DFT results

DFT (PBEsol) gives a neutral scandium-on-palladium antisite defect in ScPdAuZn (F-43m) (vs. pure elements, 32 atoms/cell) a defect formation energy of 1.38 eV.
MS-PBEl predicts that a neutral In-on-Ga antisite (site 2 of 3) in In3Ga3As4Sb2 (Pm) (24-atom cell, from the pure elements) (remark: doubtful: it includes the strain energy of another functional's geometry) has a defect formation energy of 0.18 eV.
MS-B86bl gives the neutral carbon vacancy (site 3 of 7) in Ti2Nb3Ta2C7 (Cm) (vs. pure elements, 42 atoms/cell) (remark: doubtful: it includes the strain energy of another functional's geometry) a defect formation energy of 0.25 eV.
DFT (PBEsol) predicts that a neutral V-on-Al antisite in V3AlC2 (P63/mmc) (48-atom cell, from the pure elements) has a defect formation energy of 1.30 eV.